First-principles data

With ωB97X-D3(BJ), we obtain for the reactant complex of the gas-phase reaction MoOF4 + Si(OCH3)(OSiH3)3 → MoO(OSi(OSiH3)3)F3 + CH3F (singlet; second reactant: a molecular model of a methoxy group; surface modeled: silica) a molybdenum–fluorine distance for the bond that the reaction cleaves of 1.85 Å, a bond order (Mayer) of the Mo–F bond broken on going from reactants to products of 0.91, a carbon–oxygen distance for the bond that the reaction cleaves of 1.44 Å, a bond order (Mayer) of the C–O bond broken on going from reactants to products of 0.82, a Mo–O distance (bond formed in the reaction) of 2.39 Å and a Mayer bond order of the new Mo–O bond made by the reaction of 0.22.
With ωB97X-D3(BJ), we obtain for the pre-reaction complex for the gas-phase reaction MoOF4 + Si(OOH)(OSiH3)3 → MoO(OOSi(OSiH3)3)F3 + HF (singlet; second reactant: a molecular model of a hydroperoxide; surface modeled: silica) a molybdenum–fluorine distance for the bond that the reaction cleaves of 1.87 Å, a bond order (Mayer) of the Mo–F bond broken on going from reactants to products of 0.82, a hydrogen–oxygen distance for the bond that the reaction cleaves of 0.98 Å, a bond order (Mayer) of the H–O bond broken on going from reactants to products of 0.93, a Mo–O distance (bond formed in the reaction) of 3.26 Å and a Mayer bond order of the new Mo–O bond made by the reaction of 0.03.
Calculations on the gas-phase reaction MoOF4 + SiH(OSiH3)3 → MoO(Si(OSiH3)3)F3 + HF (second reactant: a molecular model of a hydride; surface modeled: silica) with ωB97X-D3(BJ) yield a reacting Mo-F bond length in reactant 1 of 1.84 Å, a Mo-F Mayer BO (reacting bond, reactant 1) of 0.90, a Hirshfeld partial charge on the Mo atom of the first reactant of 1.13 e, a second reactant's reacting H–Si bond length of 1.47 Å and a Mayer bond order of the reacting H-Si bond in the second reactant of 0.97.
With ωB97X-D3(BJ), we obtain for the product complex of the gas-phase silylation MoO2F2 + SiHCl3 → MoO2(SiCl3)F + HF (singlet) a molybdenum–fluorine distance for the bond that the reaction cleaves of 2.46 Å, a bond order (Mayer) of the Mo–F bond broken on going from reactants to products of 0.19, a hydrogen–silicon distance for the bond that the reaction cleaves of 2.78 Å, a bond order (Mayer) of the H–Si bond broken on going from reactants to products of 0.00, a Mo–Si distance (bond formed in the reaction) of 2.55 Å and a Mayer bond order of the new Mo–Si bond made by the reaction of 0.90.